DFT results

Crystal  Symmetry  Functional  Shear modulus (Hill average) [GPa]  Young's modulus (Hill average) [GPa]  Elastic constant C11 [GPa]  Elastic constant C12 [GPa]  Elastic constant C13 [GPa]  Elastic constant C33 [GPa]
NaGaSi  P63/mmc  SevenNet-l3i5 (machine-learned potential)  15.40  40.85  113.7  52.99  13.47  37.38